Calculated properties

β-BaCu2S2, (100) surface, 7.7 Å film by DFT (PBEsol) -> theoretical smallest direct gap 0.444 eV; vs experiment: bulk BaCu2S2 (α, Pnma): band gap 2.3 eV
tetragonal CoNi2Si6 (I4/mmm), (100) surface, 7.6 Å film by DFT (r2SCAN) (remark: doubtful: it includes the strain energy of another functional's geometry) -> surface energy 1.61 J/m2
tetragonal RbFe2As2 (I4/mmm), (101) surface, 3.6 Å film by DFT (PBEsol) -> surface energy 0.97 J/m2
AlOCl (Pmmn), P substituting for O, 1 in 8 by r2SCAN+D3(BJ) -> net spin moment of the cell 1 μB, largest spin moment on one atom 0.320 μB
trigonal H2CdO2 (P-3m1), 2D form, 1 layer by rev-vdW-DF2 -> cleavage energy 0.47 J/m2
rhombohedral NaLiTaNbS6 (R3) by DFT (PBEsol) -> hole mass (harmonic mean over directions) 1.014 m_e
BiSbTe3 (R-3m), sheet, 2 layers by optB88-vdW -> theoretical band gap 0.56 eV
tetragonal SiGe3 (P-4m2) by Tersoff (force field) -> volume 21.9 Å³/atom
trigonal HfZrTiN3 (P3m1), C-on-N substitution (next to 3 Ti and 3 Zr), 1 in 12 by DFT (PBE) (remark: doubtful: it includes the strain energy of another functional's geometry) -> substitution energy 1.66 eV
rock-salt BaTe (Fm-3m), (110) surface, 19.7 Å film by AM05 -> electron affinity 2.64 eV; vs experiment: BaTe (cubic, Fm-3m): electron affinity 1.43 eV (298 K)
trigonal PdNiIn3 (P3m1) by DFT (PBEsol) -> lattice constant a 4.433 Å, lattice constant c 5.419 Å, density 9.173 g/cm³, mean distance to the nearest neighbour 2.677 Å, shortest distance between two atoms 2.640 Å
TiO2 (P6222), Br substituting for O, 16.7% Br by DFT (PBEsol) -> net spin moment of the cell 1 μB, largest spin moment on one atom 0.364 μB